Compound, System, Functional, Remark, Harmonic wavenumber [cm-1]
α-cristobalite SiO₂(101) slab bearing 4.9 single silanols (≡Si-OH) per square nanometer of surface, "band of the rock of CH3 bonded to C (mixed with the twist of CH2 bonded to C and Mo; the higher in wavenumber of 2 such; one mode per cell) at the reacting site after the step O-MoCl4* + AlEt3 → O-MoEtCl3* + AlEt2Cl (earlier: MoCl5 binds at O-H and loses Cl as HCl), 1.6 nm² per periodic cell", GGA-PBEsol, such values missed their lab check in r2SCAN+rVV10; another conformer than in r2SCAN+rVV10; the product may have lower forms, 1167